At the HSE06 level, Pb2ZnWO6 (R3) shows a computed VBM–CBM gap of 3.57 eV. According to HSE06, delafossite AgTaN2 has a computed lowest direct bandgap of 2.08 eV. According to DD-r2SCANH with spin-orbit coupling, LuCl3 (P63/m) has an excess of the smallest direct bandgap over the fundamental bandgap at the DD-r2SCANH level of 0.00 eV. At the r2SCAN+rVV10 level, Sn3OS2 (Cmcm) shows a net magnetic moment μ of 0.00 Bohr magnetons per atom. According to r²SCAN, TcOs2 (P63/mmc) has a TDDFT absorption depth at 30.4 nm of 20.2 nm, a TDDFT absorption depth at 58.4 nm of 3.6 nm, a R(30.4 nm) from TDDFT of 0.78 % and a R(58.4 nm) from TDDFT of 42.8 %. According to PBEsol, ThZrP2 (thorium zirconium phosphide) (R-3m) has a logarithmic average phonon frequency ω_log of 16.9 meV, a λep⟨(ħω)²⟩ of 177 meV² and a thermodynamic critical magnetic field at 0 K of 0 mT. At the HSE06 level, LiRaCl3 (P4/mbm) shows a computed lowest direct bandgap of 6.04 eV and a density ρ of 4.58 g/cm^3. According to r²SCAN, MgIn2 intermetallic (Pnma) has a net magnetic moment μ of 0.00 Bohr magnetons per atom. According to an independent-particle absorption spectrum (r2SCAN+rVV10, shifted to HSE06's gap), ZrSnS4 (zirconium tin sulfide) (P-3m1) (gap: HSE06, wavelength: 589, thickness: 500) has a computed blueshift of the optical absorption onset from the electronic band gap of 0.74 eV, a n at 589 nm of 3.11 and a birefringence Δn at 589 nm of 0.354. According to r²SCAN, arsenopyrite-type RuSbTe (P2_1/c) has a formation enthalpy of -0.38 eV per atom. According to DD-r2SCANH with spin-orbit coupling, Ba4H4ICl3 (P4mm) has an excess of the smallest direct bandgap over the fundamental bandgap at the DD-r2SCANH level of 0.00 eV. At the r2SCAN, of the electrons alone, at long wavelengths level, Na3Li4Zn3Cl13 (sodium lithium zinc chloride) (P6_3) shows a refractive index of 1.590 and a double refraction of 0.014. According to derived from G₀W₀@r2SCAN (with r2SCAN's spin-orbit coupling added), CsZn2AsH2 (P-3m1) has a computed absolute difference between the G0W0+SOC band gap and 1.7 eV of 0.07 eV. According to evGW0 from r2SCAN, La2ZnNiO6 (lanthanum zinc nickel oxide) (R-3) has an Eg^dir (evGW₀) of 2.49 eV. At the r²SCAN level, Ba4Pd3P5 (barium palladium phosphide) (R3) shows a density ρ of 5.97 g/cm^3, an energy relative to competing phases of 74 meV per atom, a cohesive energy per atom of 4.14 eV per atom and a total DOS at the Fermi energy of 0.60 per eV per atom. At the PBEsol level, Mg2Ga2Al intermetallic (P4/mbm) shows a formation enthalpy of -0.10 eV per atom. According to HSE06, RbAuO2 (Cmcm) has a computed VBM–CBM gap of 3.36 eV. At the r²SCAN level, AlNbV2O9 (aluminum niobium vanadium oxide) (C2/m) shows an energy relative to competing phases of 78 meV per atom. According to r²SCAN, Mg3NiZnSn3 intermetallic (Cm) has a net magnetic moment μ of 0.00 Bohr magnetons per atom. At the r2SCAN+rVV10 level, ThPSe (P4/nmm) shows a width of the spectral range with hyperbolic behavior of 1.07 eV, a chroma of 9, a CIE 1976 lightness (L*) of 56, an a* value of 1, a yellowness (b*) of -9 and a lowest principal plasma energy of 0.93 eV. At the r²SCAN level, MgPtF6 (magnesium platinum fluoride) (R-3) shows a mean atomic volume of 12.3 Å³/atom. According to r²SCAN, Ca2ScSbO6 (R3) has a static relative permittivity of 20.6. According to r²SCAN, Y2Au2Tl intermetallic (P4/mbm) has a formation enthalpy of -0.82 eV per atom. According to r²SCAN, MgB (magnesium boride) (P6_3/mmc) has a lowest principal plasma energy of 4.22 eV. According to r²SCAN, NaBa2MnH6 (sodium barium manganese hydride) (Fm-3m) (no spin) has a mean atomic volume of 12.9 Å³/atom. At the HSE06 level, TiFeOsSi (titanium iron osmium silicide) (P4/nmm) shows a computed VBM–CBM gap of 0.96 eV. According to r²SCAN, Ca3N2 (R-3c) has a shear modulus of elasticity of 41 GPa and an E of 105 GPa. At the r²SCAN level, La10Dy2Al3Sn intermetallic (P4/mmm) shows a density ρ of 6.49 g/cm^3, an energy relative to competing phases of 49 meV per atom and a total DOS at the Fermi energy of 1.16 per eV per atom. According to r²SCAN, Ag2Mo3O9(SeO3) (P2_1/c) has a net magnetic moment μ of 0.00 Bohr magnetons per atom. At the r2SCAN, of the electrons alone, at long wavelengths level, Sr2Ta2O7 (strontium tantalum oxide) (Cmc2_1) shows a refractive index of 2.031 and a double refraction of 0.082. According to r2SCAN+rVV10, LuIrH (lutetium iridium hydride) (P4/mmm) has a formation enthalpy of -0.74 eV per atom. At the r2SCAN+rVV10 level, K6CaTeSe3 (P6_3mc) shows a net magnetic moment μ of 0.00 Bohr magnetons per atom.